Simulation summary

Q: What does a collision-limit estimate on ωB97M(2)//PBE0-D3(BJ) give for the gas-phase reaction MoF3Cl2 → MoF3Cl + Cl (remark: not checked against measurements)?
A: The upper bound on log10(k∞/s⁻¹) at 200 °C is -9.9, the upper bound on log10(k∞/s⁻¹) at 300 °C is -5.2 and the upper bound on log10(k∞/s⁻¹) at 400 °C is -2.0.

Task: estimate the transition-state theory on PBE0-D3(BJ) with Lindemann falloff result for the gas-phase reaction cyclo[CH2CH2CH2CH2CHCH] → chd + H2 (chd: 1,3-cyclohexadiene) (remark: the same calculation in ωB97M-V missed its lab check on main-group rates).
Answer: log10(k/s⁻¹) at 300 °C and 100 Pa N2 -9.5

Q: What does ωB97M-V/C-PCM//B3LYP-D4 give for Ta–O bond cleavage in TaO(OH)2-OTaO(OH)2 (a cluster model of Ta2O5) by H2O2 in aqueous solution with the reagent's O–O bond left intact (3 additional explicit waters, etchant concentration 1 mol/L, via initial coordination of the entering group to the metal) (remark: this method missed its lab check; the change with temperature is unreliable; the metal has fewer neighbors than in many solids, so may react far more easily than its film; the metal may hold too few waters; ωB97M-V's barriers on metals are below measured ones; forms with a further bridge, which can be much lower, were left out)?
A: The base-10 logarithm of the per-bond Eyring rate in s⁻¹ at 80 °C and an etchant concentration of 1 mol L⁻¹ is 2.8.

Q: What does PBEsol on r2SCAN geometries give for Si dissolved in tetragonal Ta4N5 (I4/m) (element-rich limits at μ_i = μ_i(pure element) or where a vacancy formation energy reaches zero, other compounds neglected) (remark: not checked against measurements)?
A: The Ta-rich equilibrium activation enthalpy of interstitial diffusion, with its most stable site as the zero of energy is 4.85 eV and the N-rich equilibrium activation enthalpy of interstitial diffusion, with its most stable site as the zero of energy is 7.16 eV.

Task: estimate the CCSD(T)//ωB97X-D3(BJ) result for the gas-phase abstraction pathway from Al(CH3)3 + OH to Al(CH2)(CH3)2 + H2O.
Answer: molar reaction enthalpy Δ_rH at T = 298 K -86.7 kJ mol⁻¹

Task: estimate the RPBE//rev-vdW-DF2 result for Ti(CH3C(CH3)O) adsorbed on Si-terminated C49-TiSi2(021) (axes a < c < b) (remark: the same calculation in rev-vdW-DF2 missed its lab check).
Answer: formation energy relative to Ti(s), CH4(g), H2O(g) and H2(g) 1.34 eV

Q: What does ωB97M-V//ωB97X-D3(BJ) give for gaseous MoCl3(OtBu)⁻ (anion of: (tert-butoxo)trichloromolybdenum)?
A: The ground-state multiplicity is 4.

Task: estimate the HSE06-D3(BJ)//r2SCAN+rVV10 result for the reaction O-H* + (O)2MoCl3* → (O)3MoCl2* + HCl (later ligand exchange; following O-H* + MoCl5 → O-MoCl4* + HCl and then O-H* + O-MoCl4* → (O)2MoCl3* + HCl; the grafted Mo is bonded to two O of the surface) on amorphous SiO2 with 4.1 OH/nm² (cell cross-section 1.45 nm² parallel to the surface) (remark: not checked against measurements; one patch of a glass that a learned potential made).
Answer: energy change of reaction, final state = separated products 1.05 eV, reaction energy to the adsorbed products, before desorption 0.95 eV and energy cost of desorbing the gaseous product from the surface 0.10 eV

Q: What does DFT-HSE06 give for V_Si near the 4H-SiC/SiO2 interface, SiO2 on both polar faces (distance 5.8 Å into the 4H-SiC layer from interface 1, 4H-SiC Si-face (0001) / SiO2, site with 4 bonds to C) (remark: one site in one model; the defect moves or rebonds away from this site; this method missed its lab check; includes rebonding)?
A: The mass-weighted displacement ΔQ between charge states 0 and -2 is 11.0 amu^½ Å.

Task: estimate the RPBE//rev-vdW-DF2 result for the reaction iPr-dad* → 2 CH3CH(CH3)NCH* on Ni(111) (iPr-dad: 1,4-diisopropyl-1,4-diazabutadiene) (remark: not checked against measurements).
Answer: energy change of the surface reaction, each species adsorbed on its own -0.33 eV

Q: What does rev-vdW-DF2 give for an ordered monolayer of the thiol C11H24OS (R-SH → RS* + ½ H2, R = 11-hydroxyundecyl) on bare Cu(100) substrate (surface density 3.94 molecules per nm², 1 in each cell) (remark: not checked against measurements)?
A: The substrate work function before coating is 4.84 eV.

Q: What does DFT-PBEsol give for wurtzite GaN with Gd on 16.7% of the cation sites (stress-free, one quasi-random Ga40Gd8N48 cell) (remark: not checked against measurements)?
A: The lattice constant a is 3.293 Å and the c is 5.270 Å.

Q: What does HISS give for an O vacancy near the interface of monoclinic-phase HfO2(001) on an amorphous SiO2 layer (2.2 Å into the amorphous SiO2 from interface 1, total charge +1, reaction: among the atoms of Si-H-Si, a step that breaks Hf-O, Hf-O, Si-O, Si-O and Si-H and forms Si-Si and O-H) (remark: one path at one site in one model; a more direct path may be much lower; may include a change elsewhere in the stack; not checked against measurements)?
A: The E_a,fwd is 3.84 eV.

Q: What does r2SCAN on HSE06 geometries give for a nearest-neighbor C_N–Va_O pair in sinoite (disilicon dinitride oxide) (charge +2, spin 1/2, about C1 symmetry, nucleus: Si with 1 O at 1.62 Å, 2 N at 1.72 Å and 1 C at 1.81 Å, 1.81 Å from the atom with the most spin) (remark: the isotropic part lacks core polarization)?
A: The isotropic part of the ²⁹Si hyperfine tensor is 36.6 MHz and the anisotropic part b of the silicon-29 hyperfine interaction (where A∥ = a + 2b) is -0.97 MHz.

Task: estimate the PBEsol ΔSCF on r2SCAN+rVV10 geometries result for a C atom (bonded to 2 O and C) of intact adsorbed acetic acid on adsorbate-free Rh(111) (surface coverage 1.01 nm⁻²) (remark: not checked against measurements).
Answer: work-function-corrected C 1s BE shift (adsorbate-free surface Φ added) relative to C bonded to 2 O and C in gas-phase AcOH -2.31 eV

Q: What does r2SCAN + transition-state theory with a kT/h prefactor give for a Ga dangling bond (backed by three As) near the interface of HfO2 on GaAs(110) (1.0 Å into the GaAs from interface 2, the lower (110) face of GaAs against HfO2, total charge 0, reaction: Ga• + H2 → Ga-H + H) (remark: one path at one site in one model; the released atom ends up bonded, not free; not checked against measurements)?
A: The log10 of the zero-point-energy-corrected forward reaction frequency in Hz (s⁻¹) at 125 °C is 7.7, the log10 of the zero-point-energy-corrected forward reaction frequency in Hz (s⁻¹) at 400 °C is 10.1, the log10(k_reverse [s⁻¹]) at 125 °C, incl. ZPE is 7.1 and the log10(k_reverse [s⁻¹]) at 400 °C, incl. ZPE is 9.7.

Q: What does ωB97M-V/C-PCM//B3LYP-D4 give for nucleophilic attack by F⁻(aq) on the SiON model cluster Si(OSiH3)3-NHSiH3 with rupture of the Si–N bond (microsolvated by 3 extra waters, 1 mol/L etchant, associative route) (remark: this method missed its lab check; the change with temperature is unreliable; ωB97M-V's Si-N barriers are far below those from measured etch rates)?
A: The base-10 logarithm of the per-bond Eyring rate in s⁻¹ at 80 °C and an etchant concentration of 1 mol L⁻¹ is -1.4.

Q: What does ωB97M-V//ωB97X-D3(BJ) give for the gas-phase dissociative ionization e⁻ + MoCl(NCMe)2 → Mo(NCMe)2 + Cl⁺ + 2 e⁻ (NCMe: acetonitrile) (remark: not checked against measurements)?
A: The thermochemical threshold at 0 K is 17.45 eV.

Task: estimate the DFT-r2SCAN result for an O atom (bonded to 1 In, 1 Ga and 1 Zn; 3.23 Å from the defect) at an O vacancy holding one H (charge -1; as H on metal; the missing O was bonded to 3 In and 1 Ga; nearest metals Ga at 2.0 Å, In at 2.2 Å, In at 2.3 Å, In at 2.7 Å and In at 3.0 Å) in low-density a-InGaZnO4 model with ρ = 5.53 g·cm⁻³ (remark: not checked against measurements; a learned potential made the glass; metals trap two of the electrons, and in HSE06 such forms are almost never as stable as charge +1; without the cell's charged background, about 0.2 eV higher per unit of positive charge; with the core hole its sign may differ).
Answer: O 1s BE shift (initial state only) vs. mean O BE of the defect-free film -0.41 eV and ΔE_B(O 1s, initial state) with respect to the same site in the defect-free cell 0.02 eV

Q: What does HSE06-D3(BJ)//r2SCAN+rVV10 with a CCSD(T) cluster correction give for the etch step (*C)3SiH + HF(g) → (*C)3SiF + H2(g) (HF replacing H) on 4H-SiC(0001) with a single hydrogen atom chemisorbed on each first-layer Si atom (computational cell spanning 0.98 nm² in the surface plane) (remark: r2SCAN+rVV10 missed its lab check on barriers; on the hexagonally stacked one of this polytype's two terraces)?
A: The activation energy from the adsorbed state is 1.76 eV, the transition-state energy relative to the separated reactants is 1.69 eV and the activation energy of the reverse reaction starting from the adsorbed products is 3.00 eV.

Q: What does r2SCAN+rVV10 give for SiCl4 adsorbed on fluorinated β-Ga2O3(010) with 2.9 terminal and 8.7 bridging F per nm² (non-dissociative adsorption, θ = 0.73 nm⁻²) (remark: the surface is metastable, as it has a lower form; at best metastable, as a reacted form is lower in r2SCAN+rVV10)?
A: The shortest bond from adsorbate Cl to surface Ga is 2.45 Å, the shortest bond from adsorbate Si to surface F is 1.81 Å and the largest-magnitude change in Si-Cl bond length on adsorption (signed) is 0.144 Å.

Q: What does HSE06 (partly with r2SCAN force constants) + T-matrix and Boltzmann transport give for Ta_In in zinc-blende indium monophosphide (F-43m) (charge state 0, 2 unpaired spins, defect concentration 1e20 cm⁻³, at 300 K in the relaxation time approximation) (remark: the same calculation in r2SCAN missed its lab check; leaves out scattering by the defect's spin or reorientation; from a small supercell, whose images affect the defect strongly)?
A: The phonon frequency at 50% cumulative lattice thermal conductivity is 1.4 THz and the phonon mean free path (MFP) at which cumulative κ reaches 50% of the total is 440 nm.

Task: estimate the harmonic transition-state theory on r2SCAN+rVV10//rev-vdW-DF2 result for H atom transfer from adsorbed Si3H8 to the Si-terminated (112) surface of tetragonal WSi2, leaving SiH3SiHSiH3* (remark: the same calculation in rev-vdW-DF2 missed its lab check on barriers).
Answer: log10 k_f(200 °C) in s⁻¹ 9.4, log10 k_f(300 °C) in s⁻¹ 9.8, log10 k_f(400 °C) in s⁻¹ 10.2, log10 of the site-normalized backward rate constant in s⁻¹ at unit coverages, 300 °C -2.8 and base-10 logarithm of the reactive sticking coefficient at 300 °C -2.3

Q: What does rev-vdW-DF2 give for adsorbed MoI3 on Si-terminated tetragonal MoSi2(112) (remark: this method missed its lab check on binding energies)?
A: The ΔG of adsorption at 200 °C and a pressure of 10 Pa, harmonic adsorbate model is -4.07 eV, the ΔG of adsorption at 300 °C and a pressure of 10 Pa, harmonic adsorbate model is -3.77 eV and the ΔG of adsorption at 400 °C and a pressure of 10 Pa, harmonic adsorbate model is -3.47 eV.